Calculated properties

## hydrogen-terminated silicon (110) surface with one H atom on each topmost Si, reaction Si-H* + Si3H8 → Si-SiH3* + SiH3(SiH3), 1.25 nm² of surface per supercell
HSE06-D3(BJ)//r2SCAN+rVV10 results
remark: not checked against measurements
energy of the adsorbed products relative to the separated reactants: -0.52 eV
E(separated products) − E(separated reactants): -0.24 eV
product desorption energy: 0.28 eV

## amorphous SiO2 with 4.1 OH/nm², reaction O-[C4H12NSi]* + Mo(NMe2)4 → O-Mo(NMe2)3* + [C4H12NSi]NMe2 (Mo(NMe2)4 = tetrakis(dimethylamido)molybdenum) at a full inhibitor layer of bis(dimethylamino)dimethylsilane (bound by SiMe2(NMe2)2 + H* → SiC4H12N* + C2H7N; 2.1 per nm²), 1.45 nm² supercell, gas pressure 10 Pa
transition-state theory on r2SCAN+rVV10 results
remark: not checked against measurements; from a constrained structure, not a true saddle; one patch of a glass that a learned potential made; the slab has a lower form; with estimated vibrations
log10(A / s⁻¹) for the reaction from the adsorbed state at 250 °C: 9.9
log k (base 10, k in s⁻¹) for the surface reaction from the adsorbed state at 250 °C: -17.9

## clean TiSi2(001) with the C54 structure, MoCl5 adsorbed on a full inhibitor layer of bis(dimethylamino)dimethylsilane (bound by SiMe2(NMe2)2 → SiC4H12N* + C2H6N*; 1.3 per nm²), less one molecule per cell,, 1.57 nm² supercell, gas pressure 10 Pa
transition-state theory on optB88-vdW//r2SCAN+rVV10 results
remark: not checked against measurements; its electronic state is in doubt; the slab has a lower form; with estimated vibrations
log₁₀ of the equilibrium fractional surface coverage of the undissociated molecule at 400 °C, reactions excluded: 0.0

## model Ru native oxide: disordered RuO2 overlayer on Ru(0001), 3.8 OH per nm², reaction C4H9S* → C4H9* + S* at a full inhibitor layer of butanethiol (bound by BuSH + OH* → C4H9S* + H2O; 3.8 per nm²), 1.57 nm² of surface per supercell
transition-state theory on rev-vdW-DF2//r2SCAN+rVV10 results
remark: r2SCAN+rVV10 missed its lab check on layers' densities and losses; its electronic state is in doubt; one patch of a glass that a learned potential made; with estimated vibrations
log10 of the forward reaction rate constant in s⁻¹, T = 250 °C: 0.9

## wurtzite CoO(0001) with 5.7 bridging OH per nm² (a model of native cobalt oxide), reaction Ru(tmm)(CO)3 → C7H5O3Ru* + H* (by C-H scission, and then H2O leaves to the gas; Ru(tmm)(CO)3 = tricarbonyl(trimethylenemethane)ruthenium) at a full inhibitor layer of 3-hexyne (bound by hexyne + H* → C6H11*; 2.8 per nm²), less one molecule per cell,, 1.40 nm² supercell, gas pressure 10 Pa
transition-state theory on r2SCAN+rVV10 results
remark: not checked against measurements; from a constrained structure, not a true saddle; the highest top is that of the by-product's leaving; the true top may be higher; with estimated vibrations
base-10 logarithm of the per-site net rate in s⁻¹ at 150 °C, assuming no competing reactions: -15.8
base-10 logarithm of the per-site net rate in s⁻¹ at 250 °C, assuming no competing reactions: -12.9
base-10 logarithm of the per-site net rate in s⁻¹ at 350 °C, assuming no competing reactions: -11.0

## Si0.5Ge0.5(100)-(2×1) with one H on each dimer atom versus amorphous SiO2 with 4.1 OH per nm², initial uptake of SiH3Cl with no inhibitor, precursor partial pressure 10 Pa
transition-state theory on HSE06-D3(BJ)//r2SCAN+rVV10 (no better than guessing on published processes) results
remark: r2SCAN+rVV10 missed its lab check on sticking probabilities; first steps on ideal surfaces, not a film's selectivity; one patch of a glass that a learned potential made; the slab has a lower form; this approach missed its lab check on selectivity
decimal logarithm of the uptake-rate ratio H:SiGe to SiO2 at 400 °C: -4.8
decimal logarithm of the uptake-rate ratio H:SiGe to SiO2 at 500 °C: -4.0
decimal logarithm of the uptake-rate ratio H:SiGe to SiO2 at 600 °C: -3.4

## amorphous Al2O3 with 7.2 OH/nm², reaction O-[C8H11O2Si]* + MoCl5 → O-MoCl4* + [C8H11O2Si]Cl at a full inhibitor layer of trimethoxy(phenyl)silane (bound by SiPh(OMe)3 + H* → SiC8H11O2* + CH4O; 1.8 per nm²), less one molecule per cell,, 1.11 nm² of surface per supercell
rev-vdW-DF2//r2SCAN+rVV10 results
remark: not checked against measurements; one patch of a glass that a learned potential made; the slab has a lower form
energy of the adsorbed products relative to the separated reactants: -1.94 eV
E(separated products) − E(separated reactants): -0.28 eV

## m-HfO2(-111) with surface hydroxyls present as bridging OH (2.3 nm⁻²) and terminal OH (2.3 nm⁻²), bis(cyclopentadienyl)ruthenium adsorbed, 1.31 nm² supercell, gas pressure 10 Pa
transition-state theory on optB88-vdW//r2SCAN+rVV10 results
remark: not checked against measurements; the reference surface relaxed to a lower form
log₁₀ of the equilibrium fractional surface coverage of the undissociated molecule at 250 °C, reactions excluded: -5.2

## TiN(111) surface with a full O monolayer at bulk-continuation N sites, one in three O present as O-H, inhibitor layer of 3-hexyne (bound by hexyne + H* → C6H11*), 1.62 nm² supercell, coverage of 0.6 molecules/nm²
r2SCAN+rVV10 results
work function Φ: 3.48 eV

## clean distorted cubic-phase TaN(100), reaction HfCp2Cl2 → Hf(C5H5)2Cl* + Cl* (HfCp2Cl2 = dichlorobis(cyclopentadienyl)hafnium), 1.54 nm² of surface per supercell
rev-vdW-DF2//r2SCAN+rVV10 results
remark: not checked against measurements; a structure isn't fully relaxed; its electronic state is in doubt; the ideal slab's distortion is peculiar to this cell
energy of the adsorbed products relative to the separated reactants: -2.39 eV

## amorphous WO3 with 4.1 OH per nm² (a model of tungsten's native oxide), carrying the product of Ru(PhEt)(Et-chd) → Ru(PhEt)* + Et-chd, reaction Ru(PhEt)* + H2 → RuH(PhEt)* + H* (with that H on an atom that held the fragment), 1.46 nm² cell, gas at 10 Pa
transition-state theory on rev-vdW-DF2//r2SCAN+rVV10 results
remark: not checked against measurements; a lower path may exist; its electronic state is in doubt; one patch of a glass that a learned potential made; the precursor's own reaction is doubtful
Arrhenius activation energy referenced to the adsorbed state at 250 °C: 0.46 eV
log k (base 10, k in s⁻¹) for the surface reaction from the adsorbed state at 250 °C: 7.8
log₁₀ of the forward reaction rate per surface site (s⁻¹) at 250 °C, back reaction ignored: -0.1

## clean cobalt (0001) surface, reaction C6H9* + H2 → hexyne + H* at a full inhibitor layer of 3-hexyne (bound by hexyne → C6H9* + ½ H2; 3.4 per nm²), 1.47 nm² of surface per supercell
RPBE//r2SCAN+rVV10 results
remark: r2SCAN+rVV10 missed its lab check on layers' densities and losses
energy of the adsorbed products relative to the separated reactants: -0.57 eV
E(separated products) − E(separated reactants): -1.45 eV
E(separated products) − E(separated reactants), with the surface annealed: -1.53 eV
product desorption energy: -0.88 eV